PBEsol run on Si: silicon with 1 Ge and 1 Sb added, and 3 Si removed, in charge state −1, structure 9fecdb finished: E − E_start = -0.73 eV
PBEsol run on HfO2: the (−111) surface of monoclinic HfO2 with 1 C, 1 O and 2 H added, structure 9de0ea finished: E − E_start = -3.32 eV